transition-state theory on PBEsol predicts that an adsorbed Ni monomer on compressively strained Au(111) (3%, biaxial) (remark: not checked against measurements; the adatom is metastable, as it's lower once it enters or rearranges the surface; the prefactor is assumed, and may be tenfold off; only a scale, as the barrier is under 3 kT) has a jump rate per path along the easiest diffusion direction at 250 °C of 1.2e+12 s⁻¹ and a jump rate per path along the easiest diffusion direction at 400 °C of 2.5e+12 s⁻¹.
harmonic transition-state theory on r2SCAN+rVV10//rev-vdW-DF2 predicts that the reaction Ru(CH3C(CH2)CHC(CH2)CH2)(dmpd)* → Ru(dmpd)* + CH3C(CH2)CHC(CH2)CH2* on Ru(10-15) (dmpd: 2,4-dimethylpentadienyl) (remark: the same calculation in rev-vdW-DF2 missed its lab check on barriers; only an estimate, as no saddle converged) has a log10 k<sub>f</sub>(200 °C) in s⁻¹ of 5.8, a log10 k<sub>f</sub>(300 °C) in s⁻¹ of 7.2, a log10 k<sub>f</sub>(400 °C) in s⁻¹ of 8.1 and a log10(k<sub>rev</sub>/s⁻¹) at 300 °C, per site at unit coverages of -1.4.
ωB97X-D3(BJ) predicts that gaseous NbO(OH)(OiPr)2 (name: hydroxodiisopropoxooxoniobium) has a Hirshfeld charge on Nb of 0.95 e, a charge from Hirshfeld population analysis on the lone O bound to the central Nb of -0.43 e, a net Hirshfeld charge of the hydroxide ligand of -0.21 e and a Hirshfeld charge on each isopropoxo ligand of -0.15 e.
r2SCAN on r2SCAN+rVV10 geometries predicts that a Si atom (in SiH2; bonded to 2 H, and to N and Si of the surface) of reacted Si2H6 (split into SiH2 (on N and Si), H (on Si) and SiH3 (on N and Si)) on bare β-Si3N4(0001) (coverage 0.67 per nm²) (remark: the surface is metastable, as it has a lower form; other products may be lower) has a Bader atomic charge q(Si) in the electronic ground state of 2.21 e, a Bader charge of Si with the core hole (hole charge included) of 1.22 e and a Bader electron gain ΔN of the adsorbate in response to core ionization (overestimates the transferred charge) of 1.17.
RPBE-D3//r2SCAN+rVV10 gives MgCp2 adsorbed on Si0.5Ge0.5(100), with OH on each dimer's Si and H on its Ge, on alternate sides of the row (associative (non-dissociative) adsorption at 0.82 nm⁻²) (remark: not checked against measurements; one random arrangement of the alloy) an adsorption energy (negative if bound) of -0.75 eV.
r2SCAN+rVV10//rev-vdW-DF2 predicts that the reaction AlClI2* → AlClI* + I* on Al/Cu-terminated η2-CuAl(001) (axes b < c < a) (remark: this method puts whole depositions too far uphill) has a ΔE of reaction with adsorbates at infinite separation of 0.04 eV.
HSE06-D3(BJ)//r2SCAN+rVV10 predicts that the ligand transfer F* + AlCl(CH3)2 → CH3* + AlFCl(CH3), which hands CH3 to a top In atom (originally bonded to 6 F; already with 1 CH3 in place of as many F) on InF<sub>3</sub>(01-12) surface (in-plane supercell area: 1.17 nm2) (remark: not checked against measurements; other bonds change too) has a reaction energy at infinite separation of both reactants and products of -0.17 eV, a reaction energy with products still adsorbed, relative to the separated reactants of -2.00 eV and a desorption energy of the gaseous reaction product of 1.83 eV.
PBE0-D3(BJ)/SMD//B3LYP-D4 predicts that the breaking of the In-O bond in a cluster model of In<sub>2</sub>O<sub>3</sub>, InF<sub>2</sub>(H<sub>2</sub>O)-OIn(OH)<sub>2</sub>(H<sub>2</sub>O), by aqueous H<sub>2</sub>O<sub>2</sub> along a pathway that preserves the latter's O-O bond (3 additional explicit waters, etchant concentration 1 mol/L, via initial coordination of the entering group to the metal) (remark: this method missed its lab check; a structure keeps a stray imaginary mode; includes the metal's uptake of water; the metal may hold too few waters; forms with a further bridge, which can be much lower, were left out) has a TS3 free energy vs. free reactants (In-O bond rupture, 25 °C) of -10.4 kJ mol⁻¹.
RPBE//rev-vdW-DF2 gives BH on Ir(100) (periodic surface cell of 1.19 square nanometres) an average formation energy per adsorbate with respect to BH<sub>3</sub> and H<sub>2</sub> gases, 14.3 adsorbates/nm² of -1.88 eV, an average formation energy per adsorbate with respect to BH<sub>3</sub> and H<sub>2</sub> gases, 15.9 adsorbates/nm² of -1.78 eV and an average formation energy per adsorbate with respect to BH<sub>3</sub> and H<sub>2</sub> gases, 21.0 adsorbates/nm² of -1.41 eV.
DD-PBE0 on HSE06 geometries predicts that Ca on Al's site next to Ge on Al's site in alpha-Al2O3 (R-3c) (charge +2, spin 1, about C1 symmetry, nucleus: O with 4 Al at 1.88 to 2.15 Å and 1 O at 2.13 Å, 7.14 Å from the atom with the most spin) has a ¹⁷O Fermi contact term of -32.3 MHz, a uniaxial hyperfine constant b of the oxygen-17 nucleus (A∥ = a + 2b) of -41.1 MHz, a C<sub>Q</sub>(¹⁷O) of -8.67 MHz and a spin-up minus spin-down electron count in the atom's Voronoi cell of 0.497 electrons.
RPBE//rev-vdW-DF2 gives atomic H adsorbed on Al/Ni-terminated NiAl(110) precovered with 10.7 H per nm² (periodic surface cell of 0.94 square nanometres) (remark: the same calculation in rev-vdW-DF2 missed its lab check on clean surfaces) a ΔE<sub>form</sub>, H<sub>2</sub>(g) reference of 0.15 eV and a change in adsorption energy relative to the clean surface (positive = weaker binding) of 0.32 eV.
LAK on r2SCAN geometries gives an O atom (bonded to 2 In and 1 Ga; 2.59 Å from the defect) at an O vacancy (charge +2; the missing O was bonded to 2 In and 2 Ga; nearest metals In at 2.0 Å, Ga at 2.3 Å, Ga at 2.4 Å, In at 2.5 Å and In at 3.5 Å) in amorphous In-Ga oxide (In:Ga = 1:2) (remark: such values missed their lab check; a learned potential made the glass) a C_Q(¹⁷O) of 5.68 MHz.
RPBE predicts that grain-boundary diffusion of Ti in the bcc Mo Σ13 (431)[-111] symmetric tilt boundary (remark: the same calculation in r2SCAN missed its lab check) has an excess energy of Ti on a substitutional site over the most favorable Ti configuration there of 0.00 eV, an E(Ti_Mo + V_Mo pair) − E(most stable Ti state there) of 1.53 eV and an interstitial or interstitialcy Ti defect energy, with the most stable Ti state there as zero of 2.11 eV.
r2SCAN gives Ti diffusion along the coincidence interface of Cu(111) with Ti-terminated TiN(111) (matched at 4:3 surface cells, rotated by 30°, TiN strained by -2.4% and -2.4%) (remark: this method missed its lab check; an idealized interface; may depend on the cell's width) a Ti–V pair migration energy along [-101] (Cu sites) of 0.76 eV and a Ti–V pair migration energy along [1-21] (Cu sites) of 0.76 eV.
HSE06 ΔSCF gives an O atom (bonded to 2 Si at 1.62 to 1.63 Å with an angle of 139°; 3.2 Å from the defect's centre; 3.5 Å into the amorphous SiO2 from the other interface) at interstitial C (charge -1; spin moment 1 μB; 4.5 Å into the amorphous SiO2 from the interface) in a stack of 4H-SiC(11-20)/SiO<sub>2</sub> interface structure (remark: atoms' shifts narrowly missed their lab check; one small model of the interface; the mean of any spin-split line) a XPS binding-energy shift of O 1s from the same atom's defect-free value of -0.31 eV.
PBE0-D3(BJ)//ωB97X-D3(BJ) gives the Sc(CH<sub>3</sub>O)<sub>2</sub>Cl···CH<sub>3</sub>OH precursor complex on the gas-phase protolysis pathway to Sc(CH<sub>3</sub>O)<sub>3</sub> + HCl (singlet spin state) (remark: not checked against measurements) an enthalpy change from the free reactants at 298 K of -104.2 kJ mol⁻¹.
r2SCAN on HSE06 geometries predicts that S on O's site next to a vacancy of O in α-quartz SiO2 (P3221) (charge +1, spin 1/2, about C1 symmetry, nucleus: O with 2 Si at 1.61 Å, 1.61 Å from the atom with the most spin) (remark: this charge is never the stable one) has a C<sub>Q</sub>(¹⁷O) of -5.09 MHz and a spin-up minus spin-down electron count in the atom's Voronoi cell of 0.052 electrons.
LAK on r2SCAN geometries predicts that an H atom (neighbours Ga at 1.57 Å (which has 3 O); nearest O at 2.73 and 2.74 Å) at interstitial H (charge -1; as H on metal; nearest metals Ga at 1.6 Å, Ga at 2.7 Å, Zn at 2.8 Å, Zn at 3.0 Å and Ga at 3.0 Å) in amorphous Ga-Zn oxide (Ga:Zn = 2:1) (remark: such values missed their lab check, which had only other elements; a learned potential made the glass; usually not the lowest form at this charge; includes a lasting rearrangement of the glass) has a C_Q (e²qQ/h) of ²H of 0.073 MHz and an electric field gradient asymmetry parameter of 0.08.
rev-vdW-DF2 gives an ordered monolayer of the carboxylic acid C7H6O2 (R-COOH → RCOO* + ½ H2, R = phenyl) on pristine Re(0001) (grafting density 5.08 molecules/nm², 2 per simulation cell) (remark: this kind of calculation missed its lab check) a SAM thickness (uncoated surface's top atom to molecules' top atom, H atoms excluded) of 7.0 Å.
RPBE gives the Ag_Al substitution at the CSL Σ5 (310)[001] symmetric tilt boundary in θ CuAl<sub>2</sub> (solute concentration at the boundary of 1 atom/0.91 nm²) (remark: not checked against measurements) a ΔW<sub>sep</sub> per solute atom (Rice-Wang), solute at the most stable site of either fracture surface, negative for embrittlement of -0.10 eV.
ωB97M-V/SMD//B3LYP-D4 with no outer waters predicts that the aqueous equilibrium [ReO3(OH)(H2O)] + C2H4O2 ⇌ [ReO3(C2H4O2)(OH)] + H2O (ligand, in any protonation state: acetate) (remark: not checked against measurements, and ωB97M-V/SMD's mean absolute error on binding constants is 9.3 log units) has a log10 equilibrium constant (25 °C) of -1.9 and a standard-state reaction Gibbs free energy (25 °C) of 10.8 kJ mol⁻¹.
HSE06 predicts that a F-on-O substitution complexed with an Y-on-Hf substitution in HfZrO<sub>4</sub> (#7) (polar orthorhombic phase, Hf and Zr in alternate (001) planes, charge -1, spin 1/2, on the O site with 1 Hf and 2 Zr at a mean 2.11 Å, about C1 symmetry, nucleus: Y with 7 O at 2.15 to 3.00 Å and 1 F at 2.32 Å, part of the defect, 3.9 Å from the atom with the most spin) (remark: hardly checked against measurements for such a metal; this charge is never the stable one; the isotropic part lacks core polarization) has an yttrium-89 principal hyperfine coupling closest to zero of 0.04 MHz, a ⁸⁹Y hyperfine A-tensor eigenvalue of second-largest magnitude of 0.09 MHz and a ⁸⁹Y HFC principal value (largest in magnitude) of -0.15 MHz.
HSE06 on r2SCAN geometries predicts that an O atom (bonded to 3 Ga at 1.86 to 1.97 Å) in amorphous form of Ga<sub>2</sub>O<sub>3</sub> (defect-free, melt-quenched sample 6) (remark: such values missed their lab check; a learned potential made the glass) has a C_Q(¹⁷O) of 4.46 MHz.
HSE06-D3//r2SCAN+rVV10 gives N<sub>2</sub> adsorbed on germanium (100)-(2×1) with one OH and one H on every dimer, the OH groups lined up on the same side of the row (associative (non-dissociative) adsorption at 0.78 nm⁻²) (remark: not checked against measurements) an adsorption energy (negative if bound) of -0.15 eV.